compound; symmetry; method; ρ × λ (worst axis) [×10⁻¹⁶ Ω m²]
Ti2AlGe3; Amm2; r2SCAN; 35.4
Mg5In4Al; P4/mmm; r2SCAN; 8.88